Calculated properties

| Compound | Symmetry | System | Method | Remark | Result |
|---|---|---|---|---|---|
| Pb3(PO4)2 | C2/c | (100) surface, ending in half a plane of Pb over O, from the bulk band edges | HSE06 | - | ionization potential 6.13 eV |
| FePS | P21/c | As on S's site, in the growth that favours it most | r²SCAN with HSE06 band edges | further charges may be stable | formation energy with Fermi level in mid gap 0.97 eV |